- (110) surface of aluminum, initially bare, with 13.3 oxygen atoms added per square nanometer, recoil ejection of O from the surface, T = 0 K, cell area A = 0.90 nm², outward recoil ⊥ surface, outermost O bound to 2 substrate Al atoms: r2SCAN molecular dynamics (remark: this method missed its lab check on differences between elements' cohesive energies; from the kinematics of one elastic head-on hit from behind, so not a sputtering threshold) lowest helium-ion bombardment energy capable of producing the threshold recoil 16.3 eV, lowest neon-ion bombardment energy capable of producing the threshold recoil 10.6 eV, lowest argon-ion bombardment energy capable of producing the threshold recoil 12.8 eV, lowest krypton-ion bombardment energy capable of producing the threshold recoil 19.4 eV, lowest xenon-ion bombardment energy capable of producing the threshold recoil 27.0 eV, min. e-beam energy for threshold recoil 71.2 keV